Simulation summary

CdClLiSe (R3m) / PET-OMAD-S (machine-learned potential) (remark: without LO-TO splitting) / highest optical phonon frequency at Γ 303 cm⁻¹
KNaNb2O6 (Pm) / PBEsol (remark: without LO-TO splitting) / highest optical phonon frequency at Γ 848 cm⁻¹